ordered NbAs0.5P0.5 (space group Pc) | MACE-MPA-0 (machine-learned potential) | volume: 16.5 Å³/atom
KLiSnN2 (space group P-4m2), -0.5% biaxial strain in the (100) plane | PBEsol | volume: 16.9 Å³/atom
BaPt5 (space group P6/mmm) | PBE | volume: 19.7 Å³/atom
CuPt-ordered Ga0.5Al0.5As (space group R3m), -1.5% uniaxial strain along [0001] | CHGNet 0.3.0 (machine-learned potential) | volume: 23.5 Å³/atom
ordered Mg0.25Zn0.75O (space group P3m1), +1.6% biaxial strain in the (0001) plane | PBEsol+D3 | volume: 11.8 Å³/atom
ScPbPBr2 (space group P-6m2), at 4.5 GPa | r²SCAN+rVV10 | volume: 30.7 Å³/atom
W2NiAl5 (space group P4/mmm) | PBEsol | volume: 14.3 Å³/atom
SnGeO4 (space group P-421m) | LAK | volume: 10.9 Å³/atom
ordered MoS1.5Se0.5 (space group P21/m) | GFN1-xTB (tight binding) (remark: doubtful: it relaxed to a cell whose proportions differ from the given one's by over 8%) | volume: 18.5 Å³/atom
ordered PbS0.5Se0.5 (space group P21/m) | MACE-MPA-0 (machine-learned potential) | volume: 28.7 Å³/atom
hafnium zirconium nitride (Hf5ZrN6) (space group P-6m2) | SevenNet-0 (machine-learned potential) | volume: 11.8 Å³/atom
Zr2NbWC4 (space group C2/m) | PBEsol | volume: 11.5 Å³/atom
intermetallic Co2Pt2PdNi (space group C2/m), at 6 GPa | SevenNet-0 (machine-learned potential) | volume: 13.1 Å³/atom
Zn2AsI (space group R3m) | PET-OMat-S (machine-learned potential) (remark: doubtful: it relaxed to a cell whose proportions differ from the given one's by over 8%) | volume: 30.6 Å³/atom
Na2Li2AsBr (space group R3m) | PBE | volume: 26.2 Å³/atom
indium gallium aluminum arsenide (In2GaAlAs4) (space group R3m), -0.75% uniaxial strain along [0001] | PBEsol+D3 | volume: 25.2 Å³/atom